Computed values

compound & symmetry & method & computed smallest direct band-gap energy E_g,dir [eV] \\
\hline
cubic HgSrKSb & F-43m, cubic & hybrid DFT (HSE06) & 1.37 \\
orthorhombic Cs2TiO3 (cesium metatitanate) & Cmcm, orthorhombic & hybrid DFT (HSE06) & 5.14 \\